Calculated properties

Within HSE06, Li$_{3}$TiF$_{8}$ (Cmcm, #63) is found to have a calculated VBM–CBM gap of 3.90 eV.